Calculated properties

Q: What does r2SCAN+rVV10//rev-vdW-DF2 give for the reaction CoO(EtCp)* → CoO* + (EtCp)* on Co(0001) (remark: the same calculation in rev-vdW-DF2 missed its lab check; the saddle has no imaginary mode on a rigid slab; its magnetic state may differ from rev-vdW-DF2's; the barrier may be far too high, as the path may not begin at the reactant's lowest pose)?
A: The barrier height from the adsorbed reactant to the transition state is 0.93 eV.

Q: What does HSE06-D3(BJ)//r2SCAN+rVV10 give for the etch step (*N)Si(OH)3 + H2O(g) → *NH + Si(OH)4(g) (H2O breaking the last Si-N back bond; once the site has reacted with 2 H2O) on amorphous Si3N4 functionalized with NH2 (4.3/nm²) and NH (4.3/nm²) (initial coordination shell of the reacting Si: 3 O at 1.62, 1.64 and 1.64 Å plus 1 N at 1.75 Å, scissile bond 1.75 Å, supercell area 1.16 nm²) (remark: r2SCAN+rVV10 missed its lab check on barriers; its edge-sharing tetrahedra may be unusually reactive; one patch of a glass that a learned potential made; one site of one small amorphous model; the surface is metastable, as it has a lower form)?
A: The activation barrier relative to the adsorbed reactants is 1.78 eV.

Q: What does G0W0 from r2SCAN + r2SCAN relaxation energies give for a Ta atom occupying a Si lattice site in hafnon (HfSiO4) (remark: spin-orbit coupling matters here, and is left out; less sure for a partly filled d or f shell; the host's gap may be too narrow; not converged with the cell's size; not checked against measurements)?
A: The ε(+1/0) − E_v is 5.75 eV and the ε(0/-2) − E_v is 6.93 eV.

Task: estimate the LAK on r2SCAN geometries result for the P63mc phase of ZnO incorporating 2.6×10²¹ Bi atoms per cm³ in place of 6.25% of its Zn atoms (periodic dopants in the neutral charge state, lattice vectors of the r2SCAN-relaxed undoped host, spin-orbit effects omitted) (remark: not checked against measurements; the mass is rough, as the band is strongly mixed).
Answer: band velocity at the Fermi surface normalized to the undoped band's (corrected for the dopant array's band folding) 0.77

Q: What does HSE06 give for H-substituted O site in an a-HfO2 layer stack contacted by TiN(001) electrodes (d = 1.8 Å from the electrode's outermost plane, interface 1, 2 Hf + 1 Ti coordination, 8.6×10¹³ cm^-2) (remark: one site in one model; not checked against measurements)?
A: The defect formation energy at the electrode Fermi level, referenced to H2 and O2 molecules is 4.93 eV.

Q: What does ωB97M-V/SMD//B3LYP-D4 give for TS1 (Si(OH)2F-OSi(OH)3 + H3PO4, Si–O cleavage, SiO2 cluster model, aq.) (2 further explicit waters, etchant at 1 mol/L, associative path; at this point: Si-O forms)?
A: The Wiberg bond index of the Si–O bond to the leaving group is 0.70, the IAO charge on the central Si atom is 1.97 e, the IAO atomic charge on the departing O atom is -1.02 e and the Si-O Wiberg bond order (forming bond) is 0.25.

Task: estimate the RPBE//rev-vdW-DF2 result for CH2OH adsorbed on Rh(111) precovered with 1.3 hfac per nm² (1.57 nm² cell, hfac: hexafluoroacetylacetonate) (remark: the same calculation in rev-vdW-DF2 missed its lab check on clean surfaces; the clean surface's cell may differ in width).
Answer: adsorption energy difference from the bare surface (positive if weaker) -0.21 eV

Task: estimate the PBEsol on r2SCAN geometries result for a primary knock-on indium atom in InGaAs2 (ZB with CuAu ordering, 4 As nearest neighbours, 144-atom cell, 0 K, PKA direction [-0.52 -0.3 1], 24° off the nearest-neighbour bond, straight-line miss distance 1.1 Å at the As atom 2.4 Å ahead, single run at 17.2 eV) (remark: not checked against measurements).
Answer: trajectory's peak potential energy above that of the defect-free crystal 12.40 eV

Q: What does DD-PBE0 give for a-In-Si-O (In:Si = 5:1) containing an H_i defect (remark: a learned potential made the glass; not checked against measurements)?
A: The site-to-site standard deviation of the charge transition level ε(+1/-1) with the -1 state restricted to the hydride is 0.14 eV.

Q: What does r2SCAN+rVV10 give for the etch step CH2F2(g) → CH2F (on 1 O) + F (on 2 In) (CH2F2 breaking its C-F bond) on bare bixbyite In2O3(111) (1.78 nm² cell)?
A: The ZPE correction to E_a (adsorbed state → TS) is -0.08 eV, the ZPE correction to E_TS (referenced to the separated reactants) is -0.05 eV, the ZPE correction to the reactant adsorption energy is 0.03 eV and the zero-point energy difference, product minus isolated reactants is 0.03 eV.

Q: What does PBEsol give for the band of the C-C stretch of CH bonded to two C and Hf (mixed with the bend of CH bonded to two C and Hf; the higher in wavenumber of 2 such; 4 modes per cell) at the reacting site after the step O-Hf(C5H5)2Cl* + H2O → O-Hf(C5H5)2(OH)* + HCl (earlier: HfCp2Cl2 binds at O-H and loses Cl as HCl) on α-cristobalite SiO2(101) surface with 4.9 single silanol groups per nm² (lateral cell size 1.6 nm²) (remark: another conformer than in r2SCAN+rVV10; the product may have lower forms)?
A: The average bond length for the stretching mode is 1.418 angstrom.

Task: estimate the r2SCAN molecular dynamics result for the recoil ejection of H from the surface of NH2/H-terminated AlN(10-10) surface, with one NH2 atop every topmost Al and one H atop every topmost N (hydrogen at the very top of the slab, attached through 1 H–N bond, recoiling perpendicularly outward, 0 K, 0.93 nm² cell) (remark: not checked against measurements).
Answer: est. post-escape outward K.E. of H (recoil energy 5.518 eV) 0.18 eV and est. post-escape outward K.E. of H (recoil energy 7.279 eV) 2.06 eV

Q: What does r2SCAN+rVV10 give for RuAl (110) surface, bare before adsorption, with 12.0 × 10¹⁴ O atoms/cm² adsorbed (lateral cell area of 1.00 nm²) (remark: a rebuilt layer, which a real surface needn't reach; r2SCAN+rVV10's magnetism here may be an artefact)?
A: The mean net atomic charge (Bader) before modification, surface Al that gains 1 added O neighbours is 1.72 e and the Q_Bader (mean, after modification) of surface Al bonded to 1 added O is 1.89 e.

Q: What does r2SCAN on HSE06 geometries give for a Sn atom occupying a Hf lattice site next to N at an interstitial site in monoclinic HfO2 (charge +2, spin 1/2, about C1 symmetry, nucleus: Sn with 6 O at 2.03 to 2.29 Å, part of the defect, 3.3 Å from the atom with the most spin) (remark: the isotropic part lacks core polarization)?
A: The Fermi contact term of the ¹¹⁹Sn hyperfine interaction is -77.1 MHz and the anisotropic ¹¹⁹Sn hyperfine coupling constant b (A∥ = a + 2b) is -5.43 MHz.

Q: What does HSE06 on r2SCAN geometries give for a Ga atom (bonded to 4 O at 1.83 to 1.91 Å) (the lower in coupling of 2 such) in amorphous mixed oxide of indium, gallium and zinc in the atomic proportions 1:3:6 (no defects, quench #5) (remark: such values missed their lab check; a learned potential made the glass)?
A: The ⁷¹Ga NMR quadrupolar coupling parameter C_Q is 11.6 MHz.

Q: What does HSE06 on r2SCAN geometries give for interstitial silver at the 30° Shockley partial with an tellurium core in CdTe (F-43m, #216) (Burgers vector 1/6⟨112⟩ on the (111) glide plane, line ∥ ⟨110⟩, lowest core energy found, defect spacing 18.5 Å along the line) (remark: not checked against measurements)?
A: The ground-state charge of the core-segregated defect, Fermi level 57% of the gap above the valence band edge is 1 e and the lowest-formation-energy charge state in the bulk crystal, E_F − E_V = 57% of E_g is 1 e.

Q: What does r2SCAN ΔSCF on r2SCAN+rVV10 geometries give for a surface O atom (bonded to H and Zr; accepting an H bond from O; 0.3 Å above the adsorbate-free surface's top heavy atom) beside intact adsorbed CO2 on surface-hydroxylated m-ZrO2(-111) (4.5 OH_br/nm²) (areal coverage of 0.75 per square nanometer) (remark: its lab check passed, but had no case like this; a bond of the surface opens)?
A: The BE(O 1s) relative to E_vac of the surface prior to adsorption (single-line experimental calibration) is 535.54 eV, the oxygen 1s core-electron binding energy shift (ΔCEBE) from the same level in the substrate is 0.88 eV, the initial-state contribution to the O 1s core-level shift relative to the substrate peak is -0.23 eV and the O 1s XPS shift due to final-state effects, measured from the substrate's own peak is 1.11 eV.

Q: What does r2SCAN+rVV10 give for (0001)-oriented wurtzite Al0.75Y0.25N between short-circuited nitrogen-terminated ZrN(111) electrodes (8-cation-plane film, zigzag-chain ordered alloy, rock-salt ZrN electrodes strained in-plane to match the film, single domain, plane 1 at the interface that P points away from) (remark: not checked against measurements; an electrode reconstructed; an interface reacted)?
A: The mean net Bader charge on the cations of cation layer 7 is 2.28 e and the mean net Bader charge on the cations of cation layer 8 is 2.28 e.

Task: estimate the PBEsol on HSE06 geometries result for a Be atom occupying an Al lattice site in alpha-Al2O3 (R-3c, #167) (charge +2, spin 3/2, about C3 symmetry, nucleus: Al with 6 O at 1.83 to 2.00 Å, 2.0 Å from the atom with the most spin).
Answer: aluminum-27 nuclear quadrupole coupling eQV_zz/h 5.66 MHz and Voronoi spin population of the atom -0.012 electrons

Task: estimate the PBEsol result for P21/c Hf0.5Zr0.5O2 with 9.38% of the cations replaced by La and 9.38% by P (relaxed lattice parameters and positions (zero stress), one Hf13Zr13La3P3O64 SQS, no configurational averaging) (remark: not checked against measurements).
Answer: pseudocubic short-axis length 5.166 angstrom, length of the middle pseudocubic axis 5.173 angstrom and long-axis lattice parameter of the pseudocubic cell 5.431 angstrom

Q: What does RPBE//rev-vdW-DF2 give for SiH2CH3 adsorbed on a Co/Si-terminated CoSi(100) slab already carrying 3.2 Me-amd per nm² (1.56 nm² cell, Me-amd: N,N'-dimethylacetamidinate) (remark: the same calculation in rev-vdW-DF2 missed its lab check on clean surfaces; the layer has a lower arrangement that the search missed; the clean surface's cell may differ in width)?
A: The adsorption energy difference from the bare surface (positive if weaker) is 1.48 eV.

Q: What does harmonic transition-state theory on RPBE//rev-vdW-DF2 give for the reaction Ir(MeCp)(cod)* → Ir(cyclo[C(CH2)CHCHCHCH])(cod)* + H* on Ir(211) (cod: 1,5-cyclooctadiene) (remark: an adsorbate's ring lies on the surface, and has nearly left its metal)?
A: The lg(k_fwd/s⁻¹) at 200 °C is 7.5, the lg(k_fwd/s⁻¹) at 300 °C is 8.4, the lg(k_fwd/s⁻¹) at 400 °C is 9.1 and the common logarithm of the rate constant of the back reaction in s⁻¹ per site, at 300 °C and unit coverages is 1.1.

Task: estimate the r2SCAN result for an O atom (bonded to 1 In and 3 Zn; 3.06 Å from the defect) at an O vacancy holding two H (charge +2; as one H on metal and a hydroxyl; the missing O was bonded to 1 In and 2 Zn; nearest metals Zn at 1.7 Å, In at 2.1 Å, Zn at 2.5 Å, In at 3.4 Å and In at 3.5 Å) in amorphous indium zinc oxide with an atomic In:Zn ratio of 2:1 (remark: not checked against measurements; a learned potential made the glass; without the cell's charged background, about 0.2 eV higher per unit of positive charge; with the core hole its sign may differ).
Answer: O 1s binding energy shift in the initial-state approximation, relative to the O mean in the pristine film -0.14 eV and ΔE_B(O 1s, initial state) with respect to the same site in the defect-free cell 0.20 eV

Q: What does ωB97M-V/C-PCM//B3LYP-D4 give for the Ga(OH)2(H2O)-SbH2 + Br2 reaction in water (Ga–Sb bond oxidation, cluster model of GaSb) (with 3 extra water molecules treated explicitly, 1 mol L⁻¹ etchant, oxidation via a multistep mechanism) (remark: this method missed its lab check; includes the metal's uptake of water; the metal may hold too few waters)?
A: The ΔG(INT1) relative to the separated reactants, bond intact and no new ligand but water on the metal after oxidant cleavage, 25 °C is -150.7 kJ/mol, the ΔG_INT2 vs. infinitely separated reactants, intact bond and no new non-aqua ligand at the metal after oxidant scission, 25 °C is -190.5 kJ/mol and the ΔG_PC relative to isolated reactants (T = 25 °C) is -268.9 kJ/mol.

Task: estimate the optB88-vdW//rev-vdW-DF2 result for the reaction Al(N(CH3)2)2(acac)* → Al(N(CH3)2)(acac)* + N(CH3)2* on Al-terminated Ni2Al3(10-11) (acac: acetylacetonate) (remark: the same calculation in rev-vdW-DF2 missed its lab check).
Answer: barrier height from the adsorbed reactant to the transition state 0.53 eV and E_TS − E(gas-phase reactant) -3.20 eV

Q: What does RPBE//r2SCAN+rVV10 give for the reaction 1/2 S2(g) → S(surface) on S/Ge(100), coverage 9.4 S nm⁻², adsorbed on the clean p(2×2) buckled-dimer reconstruction (lateral cell area of 1.28 nm²) (remark: r2SCAN+rVV10 missed its lab check on metals; a rebuilt layer, which a real surface needn't reach)?
A: The integral reaction energy at this coverage, averaged from zero coverage is -1.19 eV and the mean reaction energy between 6.2 nm⁻² and this coverage is -0.83 eV.

Q: What does LAK on r2SCAN geometries give for an O atom (bonded to 1 In and 2 Ga; 2.44 Å from the defect) at interstitial H (charge +1; as a hydroxyl; nearest metals Ga at 2.4 Å, In at 2.6 Å, Ga at 3.1 Å, Ga at 3.2 Å and In at 3.2 Å) in amorphous indium gallium oxide with an atomic In:Ga ratio of 1:2 (remark: such values missed their lab check; a learned potential made the glass; includes a lasting rearrangement of the glass)?
A: The ¹⁷O QCC (C_Q) is 4.58 MHz.

Q: What does HSE06+D3(BJ) give for the N-decorated V_S near the interface between amorphous Al2O3 and monolayer MoS2 (1.5 Å from interface 1, on the MoS2 monolayer side) (remark: one site in one model; shallow levels aren't counted)?
A: The equilibrium charge state at E_F = E_VBM of monolayer MoS2 is 1 e and the lowest-energy charge state when the Fermi level is at the conduction band edge of the MoS2 monolayer is -1 e.

Q: What does HSE06 on r2SCAN geometries give for a metal with a share of the trapped electrons at an O vacancy (charge 0) in amorphous mixed oxide of indium, gallium and zinc in the atomic proportions 2:1:3 (remark: such values missed their lab check; a learned potential made the glass; some sites may ionize in a larger cell)?
A: The ⁷¹Ga QCC magnitude (C_Q), avg. of 7 sites where the metal is Ga is 18.4 MHz, the lowest absolute value of e²qQ/h (C_Q) for ⁷¹Ga among 7 such sites occupied by gallium is 12.6 MHz, the largest magnitude of the ⁷¹Ga quadrupole coupling constant C_Q over 7 sites where the metal is Ga is 26.0 MHz and the site-to-site variation (1σ) in the magnitude of the ⁷¹Ga nuclear quadrupole coupling constant C_Q among 7 gallium sites is 5.0 MHz.

Q: What does ωB97M-V/SMD//B3LYP-D4 give for the intermediate in the aqueous cleavage of the Ge-Si bond of GeH(SiH3)(OH)-SiH3 (a cluster model of SiGe) by F⁻ with NH4⁺ (3 further explicit waters, etchant at 1 mol/L, its parts already together, direct path with no adduct; at this point: with the bond broken and a new group on the center)?
A: The IAO charge on the central Ge atom is 1.04 e, the IAO atomic charge on the departing Si atom is -0.28 e and the Wiberg bond index of the newly formed Ge–F bond is 0.55.

Task: estimate the r2SCAN result for a Zn atom (bonded to 4 O; 3.38 Å from the defect) (the lower in shift of 2 such) at interstitial H (charge -1; as H on metal; nearest metals Zn at 1.7 Å, Zn at 1.8 Å, Zn at 2.4 Å, Zn at 3.0 Å and Zn at 3.3 Å) in amorphous indium zinc oxide with an atomic In:Zn ratio of 1:3 (remark: not checked against measurements; a learned potential made the glass; it may ionize in a larger cell; usually not the lowest form at this charge; without the cell's charged background, about 0.2 eV higher per unit of positive charge; with the core hole its sign may differ).
Answer: Zn 1s binding energy shift in the initial-state approximation, relative to the Zn mean in the pristine film -0.15 eV and ΔE_B(Zn 1s, initial state) with respect to the same site in the defect-free cell -0.03 eV

Q: What does PBEsol give for migration of the Sn interstitial in fluorite CaF2 (path: the lowest for long-range travel, charge +2) (remark: depends on the cell's size; not checked against measurements)?
A: The diffusion energy barrier is 2.50 eV.